Within GGA-PBEsol, SrPt2ZnGe [I-4m2] is found to have a lowest Γ-point phonon frequency excluding acoustic modes (imaginary reported as negative) of 71.76 cm⁻¹.

LiTaCoGa [F4̄3m, no. 216] was studied in GGA-PBEsol, where its lowest Γ-point phonon frequency excluding acoustic modes (imaginary reported as negative) equals 193.3 cm⁻¹.

Within PET-MAD-S 1.6 (machine-learned potential), MgYPd [Pnma, no. 62] is found to have a lowest Γ-point phonon frequency excluding acoustic modes (imaginary reported as negative) of 67.55 cm⁻¹.

ScPt2Zn [I-4m2] was studied in SevenNet-0 (machine-learned potential), where its lowest Γ-point phonon frequency excluding acoustic modes (imaginary reported as negative) equals 84.28 cm⁻¹.

Within SevenNet-0 (machine-learned potential), BaSrSbI [R3m, no. 160] is found to have a lowest Γ-point phonon frequency excluding acoustic modes (imaginary reported as negative) of 52.34 cm⁻¹.

In₃BiTe [P2₁/m, no. 11] was studied in GGA-PBEsol, where its lowest Γ-point phonon frequency excluding acoustic modes (imaginary reported as negative) equals 20.20 cm⁻¹.

SrZn₂F₆ [P3̄1m, no. 162] was studied in PET-MAD-S 1.6 (machine-learned potential), where its lowest Γ-point phonon frequency excluding acoustic modes (imaginary reported as negative) equals 100.5 cm⁻¹.

Within GGA-PBEsol, ScMn₂Al₅ [I4/mmm, no. 139] is found to have a lowest Γ-point phonon frequency excluding acoustic modes (imaginary reported as negative) of 172.5 cm⁻¹.

Within SevenNet-l3i5 (machine-learned potential), Ta2NbMo5 [I4/mmm] is found to have a lowest Γ-point phonon frequency excluding acoustic modes (imaginary reported as negative) of 109.7 cm⁻¹.

Within rVV10, In₃Ga₃SeTe₅ [Cm, no. 8] is found to have a lowest Γ-point phonon frequency excluding acoustic modes (imaginary reported as negative) of 33.57 cm⁻¹.

CaRuSn [P4/nmm, no. 129] was studied in GGA-PBEsol, where its lowest Γ-point phonon frequency excluding acoustic modes (imaginary reported as negative) equals 91.68 cm⁻¹.

Within GGA-PBEsol, CuInSTe [Cc, no. 9] is found to have a lowest Γ-point phonon frequency excluding acoustic modes (imaginary reported as negative) of 57.54 cm⁻¹.